| Formula | Space group | Method | Result |
|---|---|---|---|
| rhombohedral B2 Ga1 Lu1 O6 | No. 148 | r2SCAN meta-GGA | mean electron mass 0.58 m_e |
| monoclinic Cd1 Cs1 K1 O2 | No. 12 | MACE-MPA-0 (machine-learned potential) | shear modulus (Hill average) 8.61 GPa; Young's modulus (Hill average) 23.06 GPa; Poisson's ratio (Hill average) 0.339; longitudinal speed of sound in a polycrystal 2.880 km/s; transverse speed of sound in a polycrystal 1.423 km/s; elastic Debye temperature 163.3 K |